Calculated properties

S interstitial migration in CuAl2 (copper dialuminide) (I4/mcm) (at the highest-energy transition state for diffusion along [001], S coordinated by 5 Al and 4 Cu) was studied in r2SCAN meta-GGA, where its nearest S–Al separation equals 2.28 Å, its nearest S–Cu separation equals 2.81 Å, its separation of the sulfur atom from the closest ideal S-neighboring aluminum lattice site equals 1.68 Å and its site-to-site distance d for the S jump equals 2.40 Å.